We ran rev-vdW-DF2 on W3S5Te [Cm, no. 8] and found that its mean atomic volume is 19.5 Å^3/atom.
We ran HLE16 on CaAlAsO [P6_3mc, no. 186] and found that its effective mass of electrons is 0.38 m_0.
When chlorine at the oxygen position (site 4 of 4) in Ba2ZnSi2O7 [C2/c, no. 15] (1/14 substitution) is calculated with AM05 (remark: doubtful), the cell spin magnetic moment is 0.000 μB and the max. atomic spin moment m_s is 0.000 μB.
We ran HSE12 on a neutral oxygen vacancy (site 1 of 3) in a sheet of As2O3 (20-atom supercell) and found that its theoretical largest E_g near the Fermi energy is 4.217 eV and its theoretical HOMO-LUMO energy gap ΔE_HL is 4.217 eV.